First-principles data

Calculations on the removal of one surface atom as SiCl(g) on HCl/Si(111)-(2×2) (adatoms plus rest atoms) at 3.9 HCl nm⁻², from the clean surface (A = 1.53 nm² per surface cell) with rev-vdW-DF2//r2SCAN+rVV10 (remark: not checked against measurements; a rebuilt layer, which a real surface needn't reach; an upper bound) yield a removal energy of the most easily removed site found, with surface species providing any ligands of 5.84 eV.
Calculations on the removal of one surface atom as NH3(g) on GaN(10-10) with one NH<sub>2</sub> on each top Ga and one H on each top N, after adsorption of 6.1 HF per nm² (A = 0.99 nm² per surface cell) with RPBE//r2SCAN+rVV10 (remark: not checked against measurements; an upper bound) yield a removal energy of the most easily removed site found, with surface species providing any ligands of 0.17 eV.
With rev-vdW-DF2//r2SCAN+rVV10, we obtain for the removal of one surface atom as CoCl3(g) on initially bare Si-Co-Si-trilayer-terminated CoSi<sub>2</sub>(111) after adsorption of 8.2 Cl per nm² (A = 1.10 nm² per surface cell) (remark: not checked against measurements; an upper bound) a removal energy of the most easily removed site found, with surface species providing any ligands of 7.06 eV.
With rev-vdW-DF2//r2SCAN+rVV10, we obtain for the removal of one surface atom as CF4(g) on diamond(100)-(2×1), with one H on each dimer atom, after replacing 15.8 H per nm² by F (1.01 nm² cell) (remark: not checked against measurements; an upper bound) a removal energy of the most easily removed site found, with surface species providing any ligands of 7.02 eV.
With RPBE//r2SCAN+rVV10, we obtain for the removal of one surface atom as GeCl4(g) on H-terminated Ge(100)-(2×1), one H per dimer atom, after substituting Cl for 6.3 H per nm² (A = 1.28 nm² per surface cell) (remark: not checked against measurements; an upper bound) a removal energy of the most easily removed site found, with surface species providing any ligands of 2.58 eV.
Calculations on the removal of one surface atom as SiO(g) on O-modified H:Si<sub>0.5</sub>Ge<sub>0.5</sub>(100)-(2×1) (13.1 O adsorbed per nm², initially one H per dimer atom) (A = 1.23 nm² per surface cell) with rev-vdW-DF2//r2SCAN+rVV10 (remark: not checked against measurements; a rebuilt layer, which a real surface needn't reach; an upper bound; one random arrangement of the alloy) yield a removal energy of the most easily removed site found, with surface species providing any ligands of 3.95 eV.
With r2SCAN+rVV10, we obtain for the removal of one surface atom as SiH4(g) on initially bare 4H-SiC(11-20), after adsorbing 22.4 H per nm² (1.07 nm² cell) (remark: not checked against measurements; a rebuilt layer, which a real surface needn't reach; an upper bound) a removal energy of the most easily removed site found, with surface species providing any ligands of 4.01 eV.
Calculations on the removal of one surface atom as ZrF(g) on initially bare ZrN(100), after adsorbing 2.4 F per nm² (0.84 nm² cell) with r2SCAN+rVV10 (remark: not checked against measurements; an upper bound) yield a removal energy of the most easily removed site found, with surface species providing any ligands of 8.36 eV.
With HSE06//r2SCAN+rVV10, we obtain for the removal of one surface atom as NH3(g) on initially bare β-Si<sub>3</sub>N<sub>4</sub>(10-10) surface at an adsorbed H coverage of 9.1 nm⁻² (A = 1.32 nm² per surface cell) (remark: not checked against measurements; a rebuilt layer, which a real surface needn't reach; an upper bound) a removal energy of the most easily removed site found, with surface species providing any ligands of 6.40 eV.
Calculations on the removal of one surface atom as H2O(g) on HCl-adsorbed MgO(100) (surface density 8.5 HCl nm⁻², no preadsorbed species) (A = 1.41 nm² per surface cell) with HSE06//r2SCAN+rVV10 (remark: not checked against measurements; a rebuilt layer, which a real surface needn't reach; an upper bound) yield a removal energy of the most easily removed site found, with surface species providing any ligands of 2.53 eV.
Calculations on the removal of one surface atom as SrCl2(g) on TiO<sub>2</sub>-terminated tetragonal SrTiO<sub>3</sub> (001), bare before modification, with 2.5 O/nm² substituted by 2 Cl each (A = 1.21 nm² per surface cell) with r2SCAN+rVV10 (remark: not checked against measurements; an upper bound) yield a removal energy of the most easily removed site found, with surface species providing any ligands of 6.68 eV.
Calculations on the removal of one surface atom as LaBr3(g) on La<sub>2</sub>O<sub>3</sub>(0001) (hexagonal), starting from the bare surface, with 3.3 O per square nanometre exchanged for 2 Br apiece (A = 1.20 nm² per surface cell) with rev-vdW-DF2//r2SCAN+rVV10 (remark: not checked against measurements; a rebuilt layer, which a real surface needn't reach; an upper bound) yield a removal energy of the most easily removed site found, with surface species providing any ligands of 5.87 eV.
With r2SCAN+rVV10, we obtain for the removal of one surface atom as Rh(g) on Rh(100) surface carrying 3.5 adsorbed fluorine atoms per nm², with no termination before adsorption (A = 1.15 nm² per surface cell) (remark: not checked against measurements; an upper bound; its electronic state is in doubt) a removal energy of the most easily removed site found, with surface species providing any ligands of 6.62 eV.
With r2SCAN+rVV10, we obtain for the removal of one surface atom as TiI2(g) on rearranged bare C54-TiSi<sub>2</sub>(001) carrying 7.7 adsorbed I per nm² (A = 1.57 nm² per surface cell) (remark: not checked against measurements; a rebuilt layer, which a real surface needn't reach; an upper bound) a removal energy of the most easily removed site found, with surface species providing any ligands of 2.75 eV.
With rev-vdW-DF2//r2SCAN+rVV10, we obtain for the removal of one surface atom as H2O(g) on initially bare anatase TiO2(101), after adsorbing 7.8 HCl per nm² (1.16 nm² cell) (remark: not checked against measurements; a rebuilt layer, which a real surface needn't reach; an upper bound) a removal energy of the most easily removed site found, with surface species providing any ligands of 0.59 eV.
With rev-vdW-DF2//r2SCAN+rVV10, we obtain for the removal of one surface atom as AlBr3(g) on initially clean α-Al<sub>2</sub>O<sub>3</sub>(1-102) surface with 4.1 O atoms per nm² each replaced by 2 Br (A = 1.22 nm² per surface cell) (remark: not checked against measurements; a rebuilt layer, which a real surface needn't reach; an upper bound) a removal energy of the most easily removed site found, with surface species providing any ligands of 2.92 eV.
Calculations on the removal of one surface atom as Ag(g) on Ag(111) surface carrying 10.4 adsorbed fluorine atoms per nm², with no termination before adsorption (A = 0.86 nm² per surface cell) with rev-vdW-DF2//r2SCAN+rVV10 (remark: not checked against measurements; a rebuilt layer, which a real surface needn't reach; an upper bound) yield a removal energy of the most easily removed site found, with surface species providing any ligands of 2.98 eV.